First-principles data

| Formula | Space group | System | Theory | Remark | Total magnetic moment per atom [μB/atom] | experimental value |
|---|---|---|---|---|---|---|
| Fe2 Mg1 Y3 | P4/mmm | - | DFT (PBEsol) | doubtful | 0.42 | - |
| Co1 Cu2 | P-62m | - | r2SCAN meta-GGA | - | 0.59 | - |
| Mn1 Pt4 Ti2 V1 | Cmmm | - | DFT (PBEsol) | doubtful | 0.30 | - |
| Fe1 Ni1 P1 | P4/nmm | - | rev-vdW-DF2 | - | 0.31 | - |
| Cu1 Ni7 | Fm-3m | in the unit cell of Pd7Cu | PBEsol+SOC | - | 0.58 | - |
| Cu4Fe2SiGeS8 | Pm | - | PBEsol+SOC | - | 0.50 | - |
| Sr2LuFeO6 | Fm-3m | - | vdW-DF-cx | not the ground state | 0.30 | - |
| Mn2RuC6N6 | P-31m | - | r2SCAN meta-GGA | not the ground state | 0.67 | - |
| F6 Ni1 Rh1 | R-3 | - | MS0 | - | 0.38 | - |
| Ag2 Ca4 Co1 Cu1 N2 | I4/mmm | in the unit cell of Sr4CoCuAg2N2 | r²SCAN+rVV10 | - | 0.13 | - |
| Mn4HgSTe4 | R3m | - | HSE06 hybrid DFT | not the ground state | 2.00 | - |
| MnFePtGa | F-43m | on the lattice of MnFeNiGa | DFT (PBEsol) | - | 1.01 | - |
| Fe1 Re2 Sn3 | Cmmm | in the unit cell of Mn2FeSn3 | HSE12s | - | 0.72 | - |
| La3 Mn1 N1 | P4/mmm | - | r2SCAN meta-GGA | doubtful | 0.65 | - |
| L21 MnPd2In | - | +1.5% equibiaxial strain in (001), other strain components zero | HSE06 hybrid DFT | - | 1.18 | - |
| Ag1 Fr2 I6 Mo1 | Fm-3m | - | HSE06 hybrid DFT | - | 0.30 | - |
| Ti4Co3Cu | Pmmm | - | DFT (PBEsol) | - | 0.10 | - |
| Zn5NiO6 | C2/m | - | AM05 | - | 0.17 | - |
| L12 MnNi3 | - | - | MVS | - | 1.40 | saturation moment per atom 1.1 μB (Cu3Au type, 0 K, ordered) |
| Al4 Fe1 Ru3 | P4/mmm | in the unit cell of FeNi3Al4 | DFT (PBEsol) | - | 0.07 | - |
| Ir1 Ni1 | Pm-3m | in the unit cell of IrAl | r2SCAN meta-GGA | - | 0.00 | - |
| Al3 Cu1 Ti2 | R-3m | - | PBEsol+SOC | - | 0.08 | - |
| Fe1 Ni10 Pt1 | C2/m | - | DFT-LDA | - | 0.76 | - |
| La2 Mn1 O4 | I4/mmm | - | r²SCAN+rVV10 | - | 0.00 | - |
| Co2 Ge1 S4 | I-42m | in the unit cell of Mn2GeS4 | vdW-DF-cx | - | 0.00 | - |
| CrSeTe | P3m1 | - | rVV10 | - | 0.79 | - |
| Al2 Co2 Pb1 Si1 | Imma | - | HISS | - | 0.21 | - |
| Mn1 Pt2 | Immm | - | PBEsol+SOC | not the ground state | 1.21 | - |
| MgCr2O5 | Cmcm | on the lattice of MgV2O5 | HSE06 hybrid DFT | - | 0.50 | - |
| Heusler FeCo2In | - | - | DFT-LDA | - | 1.26 | - |
| Br5 Cs2 Mo1 | P4/mmm | - | DFT (PBEsol) | not the ground state | 0.38 | - |
| Ga1 Ni6 Si1 | P4/mmm | - | vdW-DF-C09 | - | 0.00 | - |